crystal, space group, method, result
NaUCl5, C2/c, r2SCAN+U, electron density of states mass 29 m_e; effective density of conduction states at 300 K 3.8e+21 per cm³; distance to the next conduction band of its spin 0.34 eV; hole mass 43 m_e; hole density of states mass 16 m_e; effective density of valence states at 300 K 1.7e+21 per cm³
Gd2(C2O4)(HPO3)2·4H2O, "P-1, no. 2", DFT (r2SCAN), electron density of states mass 13 m_e; effective density of conduction states at 300 K 1.2e+21 per cm³; distance to the next conduction band of its spin 0.58 eV; hole mass 15 m_e; hole density of states mass 16 m_e; effective density of valence states at 300 K 1.5e+21 per cm³
Eu(NH3)2Br2, "C2/m, no. 12", r2SCAN+rVV10, electron density of states mass 0.25 m_e; effective density of conduction states at 300 K 3.1e+18 per cm³; distance to the next conduction band of its spin 0.52 eV; distance to the conduction bottom of the other spin 0.14 eV; hole density of states mass 27 m_e; effective density of valence states at 300 K 3.6e+21 per cm³
LiMnAs2O7, "P1, no. 1", r2SCAN+U, electron density of states mass 3.1 m_e; effective density of conduction states at 300 K 1.4e+20 per cm³; distance to the next conduction band of its spin 2.16 eV; hole mass 9.1 m_e; hole density of states mass 9.1 m_e; effective density of valence states at 300 K 6.9e+20 per cm³